Calculations on a two-dimensional crystal of ordered W<sub>0.25</sub>Mo<sub>0.75</sub>S<sub>0.25</sub>Se<sub>1.75</sub> with WC (remark: doubtful) yield an electron affinity of 4.0 eV.
Experiment gives V2S5 (phase not stated) at ambient pressure a density of 3 g/cm³ (specific gravity). With DFT (PBE), we obtain for V<sub>2</sub>S<sub>5</sub> (Cmmm) (under 1 GPa) a lattice constant a of 4.597 angstrom, a b lattice parameter of 14.68 angstrom, a cell parameter along the c axis of 4.497 angstrom, a volumetric mass density of 2.870 g/cc, a mean nearest-neighbor separation of 2.259 angstrom and a shortest S–neighbor distance in the first coordination shell of 2.200 angstrom.
With DFT (PBEsol), we obtain for MnFePdNi<sub>5</sub> (Immm) (+1.2% (010) biaxial strain) a distance from Ni to its farthest first-shell neighbor of 2.559 angstrom and a strain component in the direction normal to (010) of -0.780 %.
Calculations on Cr<sub>3</sub>AlB<sub>6</sub>O<sub>15</sub> (R3) with PBE+U yield a lattice constant a of 11.96 angstrom and a cell parameter along the c axis of 6.632 angstrom.
With DFT (PBEsol), we obtain for pyrite-type ZnSe<sub>2</sub> (-3% strain along the [110] axis, no transverse cell relaxation) a harmonic average of the effective mass of holes over crystal directions of 0.331 m0, an elastic strain energy of 7.412 meV/atom and a uniaxial stress (tension positive) of -3.887 GPa.
Calculations on TiO<sub>2</sub> (P4<sub>2</sub>/nmc) with vdW-DF-cx yield a lowest zone-center optical phonon frequency (negative if imaginary) of -103.2 cm⁻¹.
With DFT (PBE), we obtain for α-GeTe (-0.5% (11-20) biaxial strain) an elastic strain energy of 0.325 meV/atom and an average in-plane stress (tensile positive) of -0.362 GPa.
Calculations on ordered Zn<sub>0.5</sub>Mg<sub>0.5</sub> (P4/mmm) with DFT (PBE) yield a volume of 18 Å3/atom.
With DFT (PBEsol), we obtain for Hf<sub>2</sub>Ta<sub>3</sub>Nb<sub>2</sub>C<sub>7</sub> (I4mm) (+2% (001) biaxial strain) an electronic density of states near the Fermi level (within about 0.4 eV) of 0.314 states/eV per atom, an elastic strain energy of 20.14 meV/atom and an average in-plane stress (tensile positive) of 13.59 GPa.
With DFT (PBE), we obtain for ordered In<sub>0.5</sub>Ga<sub>0.5</sub>P<sub>0.5</sub>As<sub>0.5</sub> (R3m) (-1.5% (0001) biaxial strain) a lowest zone-center optical phonon frequency (negative if imaginary) of 55.96 cm⁻¹.
With DFT (r2SCAN), we obtain for K<sub>2</sub>FeV<sub>2</sub>O<sub>7</sub> (P-42<sub>1</sub>m) a total magnetic moment per atom of 0.3 μB/atom.
Calculations on ordered Hg<sub>0.5</sub>Zn<sub>0.5</sub>Se<sub>0.5</sub>Te<sub>0.5</sub> (R3m) (+1.2% (0001) biaxial strain) with PET-OMAD-S+D3(BJ) (machine-learned potential) yield a volume of 28 Å3/atom.
With DFT (r2SCAN), we obtain for ordered Sn<sub>0.25</sub>Ge<sub>0.25</sub>Si<sub>0.5</sub>N (I-4) (under 8 GPa) a volume of 12 Å3/atom.
With r2SCAN+rVV10, we obtain for InB<sub>7</sub>N<sub>8</sub> (Cmm2) (remark: doubtful) a harmonic average of the effective mass of holes over crystal directions of 0.681 m0.
Calculations on NaBiTi<sub>2</sub>O<sub>6</sub> (P4/mmm) with DFT (r2SCAN) (remark: doubtful) yield a harmonic average of the effective mass of holes over crystal directions of 1.461 m0.
Calculations on SnCuS2 (P4mm) with rev-vdW-DF2 yield a volumetric mass density of 5.072 g/cc, a mean nearest-neighbor separation of 2.448 angstrom, a lattice constant a of 4.660 angstrom, a cell parameter along the c axis of 3.714 angstrom and an average of the 4 shortest interatomic distances from the Cu site of 2.334 angstrom.